Simulation summary

Calculations on the (11-20) face of TiTa2Ru4Al (R-3m) (4.3 Å film) with WC (remark: doubtful: it includes the strain energy of another functional's geometry) yield a γ_surf of 2.71 J/m².
With r2SCAN+rVV10, we obtain for Ca2MgRh3 (P63/mmc) a V/N of 18.3 Å^3/atom.
With HSE03, we obtain for LaHfNbN3 (P21/m) a calculated band-gap energy of 0.00 eV.
Calculations on the neutral magnesium vacancy (next to 8 Au and 6 Mg) in Mg5Au6Ga (C2/m) (24-atom cell, from the pure elements) with hybrid DFT (HSE06) (remark: doubtful: it includes the strain energy of another functional's geometry) yield a formation enthalpy of 1.56 eV.
With MACE-MPA-0 (machine-learned potential), we obtain for phosphorus incorporated on the sulfur sublattice (site 2 of 2) in Y8C3NS4 (R-3m) (1 in 8) a ΔE_sub of 1.60 eV.
With PET-MAD-S 1.6 (machine-learned potential), we obtain for the (010) surface of Cd2Hg3STe4 (Cm) (6.8 Å film) a γ_surf of 0.25 J/m².
Calculations on the neutral sulfur vacancy in NaZnSO4F (C2/c) (32-atom cell) with HISS yield a calculated widest DOS gap near the Fermi level E_F of 3.663 eV, a calculated energy gap between occupied and unoccupied states of 3.663 eV, a net μ_spin per cell of 6 μB and a largest atomic spin magnetic moment of 1.490 μB.
With rVV10, we obtain for ScSbSe2Te (Cm) a CBM effective mass of 0.50 m₀.